When Ca₂YCu₉ (R3̄m) is calculated with r2SCAN meta-GGA, the average Bader volume per Ca atom is 13.3 Å³, the average Bader volume per Y atom is 15.7 Å³ and the average Bader volume per Cu atom is 16.2 Å³.

When Rb2Hg2Te2Se (C2/m) is calculated with r2SCAN+rVV10, the average Bader volume per Rb atom is 30.6 Å³, the average Bader volume per Hg atom is 28.9 Å³, the average Bader volume per Te atom is 48.3 Å³ and the average Bader volume per Se atom is 37.2 Å³.